With DFT (PBE), we obtain for CdZn3STe3 [Pm] (+2% biaxial strain in the (001) plane, other dimensions held) (remark: doubtful) an E<sub>strained</sub> − E<sub>unstrained</sub> of 6.201 meV per atom.
Calculations on ordered Mg<sub>0.375</sub>Zn<sub>0.625</sub>O [P3m1] (+2% biaxial strain in the (11-20) plane) with DFT (PBEsol) yield a volume of 12.1 Å3/atom.
With GLLB-SC, we obtain for SrCdF4 [P4/nmm] a hole effective mass m<sub>h</sub>* harmonically averaged over directions of 2.099 m₀.
Calculations on Nb<sub>3</sub>SbSnZr<sub>3</sub> [R3] with DFT-LDA (remark: doubtful: it includes the strain energy of another functional's geometry) yield a formation energy per atom of -0.32 eV atom⁻¹.
With rSCAN, we obtain for D022 vanadium trialuminide a calculated band gap of 0.00 eV.
With rev-vdW-DF2, we obtain for Sc2Ge2Te5 [P-3m1] (+1% uniaxial strain along [11-20]) an avg. transverse strain ε<sub>T</sub> of -0.253 %.
With PBE+D3(BJ), we obtain for WMo3Te8 [Pm] (+1% uniaxial strain along [010], other dimensions held) an average nearest-neighbor distance ⟨d<sub>NN</sub>⟩ of 2.737 Å, a shortest bond length from Mo to its first coordination sphere of 2.700 Å and a largest Mo–ligand distance in the first coordination shell of 2.884 Å.
Calculations on Au<sub>5</sub>CoSn<sub>2</sub> [Pmm2] (at 2.5 GPa) with DFT (PBEsol) yield a density of states at the Fermi level of 0.673 states/eV per atom, a spin polarization near the Fermi level of -51.40 % and a largest atomic spin magnetic moment of 1.477 Bohr magnetons.